Simulation summary

When the (10-11) surface of akimotoite (MgSiO3) in R-3 (11.7 Å film) is calculated with DFT (PBE), the EA is 2.01 eV. When the (001) surface of face-centered cubic Au (slab thickness = 16.3 Å) is calculated with DFT (PBEsol), the average nearest-neighbour interatomic distance is 2.870 Å, the distance between the top and bottom atomic planes of the slab is 14.20 Å and the smallest interatomic separation is 2.857 Å.